{"formula": "LaIrGe3", "sg": "I4mm", "xc": "r²SCAN", "bulk modulus [GPa]": 112}
{"formula": "IrO32Zr15", "sg": "P1", "xc": "r²SCAN", "remark": "the magnetic order is undecided", "net moment [μB per atom]": 0.02}
{"formula": "S4TaTl3", "sg": "I-43m", "xc": "r2SCAN+rVV10", "energy of formation [eV per atom]": -0.79}
{"formula": "InTcZr2", "sg": "P4/mmm", "case": "(0 0 1) facet", "xc": "RPBE", "remark": "on the Zr side of (001), with the saddle 1.39 eV below the gas", "barrier to splitting gaseous N2 in RPBE [eV]": 0.00}